{"compound": "WMoSe4", "system": "sheet", "method": "GFN1-xTB (tight binding)", "remark": "without LO-TO splitting", "ω_max(Γ) [cm^-1]": 309}
{"compound": "CoCu2", "space_group": "I4/mmm", "method": "DFT (PBEsol)", "wavenumber of the lowest-lying optical phonon at the Brillouin zone centre (negative if imaginary) [cm^-1]": 154.6}